Computed values

| Formula | System | Method | Remark | Result |
|---|---|---|---|---|
| amorphous SiO2 film surface with an areal OH density of 4.1/nm² | reaction O-H* + ZrCp(NMe2)3 → O-Zr(C5H5)(NMe2)2* + HNMe2 (ZrCp(NMe2)3 = (cyclopentadienyl)tris(dimethylamido)zirconium) at a full inhibitor layer of (dimethylamino)trimethylsilane (bound by SiMe3(NMe2) + H* → SiC3H9* + C2H7N; 2.8 per nm²), less one molecule per cell,, 1.45 nm² supercell, gas pressure 10 Pa | transition-state theory on ωB97M-V//r²SCAN+rVV10 | not checked against measurements; an unconfirmed saddle; one patch of a glass that a learned potential made; the slab has a lower form; with estimated vibrations | Arrhenius activation energy of the surface reaction starting from the adsorbed state at 250 °C 0.09 eV; log10 of the rate constant from the adsorbed state in s⁻¹ at 250 °C 10.8; log k_b (base 10, backward reaction, s⁻¹) at 250 °C 8.2; log10 of the reaction probability per impingement at T = 250 °C -1.3 |
| TiN (100), bare | reaction [C3H4F3S]* + Ru(tmm)(CO)3 → [C3H4F3S]Ru(tmm)(CO)2* + CO (Ru(tmm)(CO)3 = tricarbonyl(trimethylenemethane)ruthenium) at a full inhibitor layer of CF3C2H4SH (bound by CF3C2H4SH → C3H4SF3* + ½ H2; 5.6 per nm²), 1.78 nm² supercell, gas pressure 10 Pa | transition-state theory on optB88-vdW//r²SCAN+rVV10 | not checked against measurements; from a constrained structure, not a true saddle; with estimated vibrations | Arrhenius activation energy of the surface reaction starting from the adsorbed state at 250 °C 8.09 eV; log10 of the rate constant from the adsorbed state in s⁻¹ at 250 °C -66.7; log10 of the reaction probability per impingement at T = 250 °C -81.7 |
| bare W(110) | reaction SiH(NMe2)3 → Si(NMe2)3* + H* (SiH(NMe2)3 = tris(dimethylamino)silane) at a full inhibitor layer of butanethiol (bound by BuSH → C4H9S* + ½ H2; 6.1 per nm²), 1.48 nm² cell, gas at 10 Pa | transition-state theory on optB88-vdW//r²SCAN+rVV10 | not checked against measurements; from a constrained structure, not a true saddle; the inhibitors move aside, over an unknown barrier; with estimated vibrations | Arrhenius activation energy of the surface reaction starting from the adsorbed state at 250 °C 8.41 eV; log10 of the rate constant from the adsorbed state in s⁻¹ at 250 °C -70.7; log10 of the reaction probability per impingement at T = 250 °C -84.0 |
| bare Ru(0001) | reaction Ru(tmm)(CO)3 → Ru(tmm)(CO)2* + CO* (Ru(tmm)(CO)3 = tricarbonyl(trimethylenemethane)ruthenium) at a full inhibitor layer of 1-octanethiol (bound by OctSH → C8H17S* + ½ H2; 5.7 per nm²), less one molecule per cell,, 1.57 nm² cell, gas at 10 Pa | transition-state theory on r²SCAN+rVV10 | not checked against measurements; from a constrained structure, not a true saddle; the inhibitors move aside, over an unknown barrier; the reference layer relaxed to a lower form; the top may be a constrained point on the way into the layer; with estimated vibrations | Arrhenius activation energy of the surface reaction starting from the adsorbed state at 250 °C 1.16 eV; log10(ν / s⁻¹) of the reaction out of the adsorbed state at 250 °C 12.1; log10 of the rate constant from the adsorbed state in s⁻¹ at 250 °C 0.9; log k_b (base 10, backward reaction, s⁻¹) at 250 °C -9.5; log10 of the reaction probability per impingement at T = 250 °C -14.1 |
| amorphous HfO2 film surface with an areal OH density of 6.7/nm² | reaction O-H* + HfCp(OMe)3 → O-Hf(C5H5)(OMe)2* + MeOH (HfCp(OMe)3 = (cyclopentadienyl)trimethoxohafnium) at a full inhibitor layer of (dimethylamino)trimethylsilane (bound by SiMe3(NMe2) + H* → SiC3H9* + C2H7N; 2.5 per nm²), 1.19 nm² supercell, gas pressure 10 Pa | transition-state theory on rev-vdW-DF2//r²SCAN+rVV10 | not checked against measurements; one patch of a glass that a learned potential made; with estimated vibrations | Arrhenius activation energy of the surface reaction starting from the adsorbed state at 250 °C 1.19 eV; log10 of the rate constant from the adsorbed state in s⁻¹ at 250 °C -4.2; log k_b (base 10, backward reaction, s⁻¹) at 250 °C 11.7; log10 of the reaction probability per impingement at T = 250 °C -16.6 |
| clean (111) facet of Cu | reaction Mo(PhEt)2 → Mo(PhEt)* + PhEt* (Mo(PhEt)2 = bis(ethylbenzene)molybdenum), 1.48 nm² supercell, gas pressure 10 Pa | transition-state theory on optB88-vdW//r²SCAN+rVV10 | r2SCAN+rVV10 missed its lab check on sticking probabilities; crowded by its periodic images; the adsorbed molecule is an ion; the path was followed in a higher electronic state; the saddle covers only part of the step | Arrhenius activation energy of the surface reaction starting from the adsorbed state at 250 °C 1.50 eV; log10 of the rate constant from the adsorbed state in s⁻¹ at 250 °C -1.7 |
| β-Si3N4(0001) with 6.0 OH and 6.0 NH per nm², carrying the product of O-H* + RuCpEt(CO)2 → O-Ru(C5H5)(CO)2* + C2H6 | reaction Ru(C5H5)(CO)2* + H2 → RuH(C5H5)(CO)2* + H* (with that H on an atom that held the fragment), 1.50 nm² cell, gas at 10 Pa | transition-state theory on HSE06-D3(BJ)//r²SCAN+rVV10 | not checked against measurements; the slab has a lower form | Arrhenius activation energy of the surface reaction starting from the adsorbed state at 250 °C 1.48 eV; log10 of the rate constant from the adsorbed state in s⁻¹ at 250 °C -2.8; log10 of the reaction probability per impingement at T = 250 °C -15.6 |
| amorphous MoO3 with an OH density of 4.1 nm⁻², as a model of native Mo oxide | reaction O-H* + Ru(tmm)(CO)3 → O-Ru(CO)3(tmm·H)* (Ru(tmm)(CO)3 = tricarbonyl(trimethylenemethane)ruthenium) at a full inhibitor layer of bis(dimethylamino)dimethylsilane (bound by SiMe2(NMe2)2 + H* → SiC4H12N* + C2H7N; 2.0 per nm²), 1.46 nm² supercell, gas pressure 10 Pa | transition-state theory on rev-vdW-DF2//r²SCAN+rVV10 | not checked against measurements; a structure isn't fully relaxed; from a constrained structure, not a true saddle; one patch of a glass that a learned potential made; with estimated vibrations | Arrhenius activation energy of the surface reaction starting from the adsorbed state at 250 °C 1.54 eV; log10 of the rate constant from the adsorbed state in s⁻¹ at 250 °C -1.6; log k_b (base 10, backward reaction, s⁻¹) at 250 °C 4.1; log10 of the one-way (forward) rate per site in s⁻¹ at 250 °C, with no reverse reaction -11.9 |
| bare amorphous Al2O3 surface | reaction [C6H5N]H* + Ru(EtCp)2 → [C6H5N]Ru(EtCp)* + EtCpH (Ru(EtCp)2 = bis(ethylcyclopentadienyl)ruthenium) at a full inhibitor layer of aniline (bound by aniline → C6H6N* + H*; 2.7 per nm²), 1.11 nm² supercell, gas pressure 10 Pa | transition-state theory on rev-vdW-DF2//r²SCAN+rVV10 | not checked against measurements; an unconfirmed saddle; one patch of a glass that a learned potential made; with estimated vibrations | Arrhenius activation energy of the surface reaction starting from the adsorbed state at 250 °C 3.69 eV; log10 of the rate constant from the adsorbed state in s⁻¹ at 250 °C -21.9; log k_b (base 10, backward reaction, s⁻¹) at 250 °C -0.1; log10 of the reaction probability per impingement at T = 250 °C -29.9 |
| bare Mo(110) | reaction [C6H5N]H* + InCp → [C6H5N]In* + CpH (InCp = (cyclopentadienyl)indium) at a full inhibitor layer of aniline (bound by aniline → C6H6N* + ½ H2; 2.6 per nm²), 1.54 nm² cell, gas at 10 Pa | transition-state theory on r²SCAN+rVV10 | not checked against measurements; an unconfirmed saddle; with estimated vibrations | Arrhenius activation energy of the surface reaction starting from the adsorbed state at 250 °C 1.52 eV; log10(ν / s⁻¹) of the reaction out of the adsorbed state at 250 °C 12.1; log10 of the rate constant from the adsorbed state in s⁻¹ at 250 °C -2.5; log k_b (base 10, backward reaction, s⁻¹) at 250 °C 5.8; log10 of the reaction probability per impingement at T = 250 °C -14.3 |